First-principles data

| compound | symmetry | system | functional | result | expt. |
|---|---|---|---|---|---|
| VNbO4 | Cmmm | in the CrNbO4 lattice | GGA-PBEsol | net magnetic moment μ 0.31 μ_B/atom | - |
| ordered Al0.75In0.25P | P-43m | (001) biaxial strain, ε_∥ = +1%, ε_⊥ = 0 | B3LYP | calculated minimum direct band gap 3.110 eV | - |
| aluminum tantalate | Cm | in the VTaO4 lattice | GGA-PBEsol | mean nearest-neighbor separation 1.832 Å; mean Al-site bond distance (CN = 7) 2.191 Å | - |
| PbFI | - | two-dimensional (2D) nanosheet, in-plane ε_xx = ε_yy = -0.75% | GGA-PBE | electron affinity (EA) 4.21 eV | - |
| B2 ruthenium aluminide | - | - | SevenNet-l3i5 (machine-learned potential) | bulk modulus K 208 GPa | bulk modulus = 208 GPa |
| TaW3CN3 | Cm | - | GGA-PBEsol | cell volume per atom 12.2 Å^3/atom | - |
| TiWO5 | Pmn2_1 | biaxial ε_∥ = +1%, (001) plane | PET-OMAD-S (machine-learned potential) | cell volume per atom 13.2 Å^3/atom | - |
| Ba2HfTiO6 | P4/mmm | at a pressure of 8 GPa | GGA-PBE | calculated energy band gap 2.41 eV | BaHf0.5Ti0.5O3 (alloy, amorphous): optical gap = 4.6 eV (film, direct allowed transition fit, spectroscopic ellipsometry) |